Simulation summary

a single Rh adatom at a close-packed step of Cu(100) | DFT (PBEsol) (remark: the same calculation in r2SCAN+rVV10 missed its lab check on barriers; the adatom is metastable, as it's lower once it enters or rearranges the surface) | hopping barrier on the upper terrace 0.974 eV | hopping barrier along the step's foot 0.490 eV | barrier for descending the step by a hop, from its upper edge 1.678 eV | Ehrlich-Schwoebel barrier by a hop (descent saddle less terrace saddle) 0.690 eV | barrier for descending the step by exchange, from its upper edge 0.516 eV | Ehrlich-Schwoebel barrier by exchange (descent saddle less terrace saddle) -0.471 eV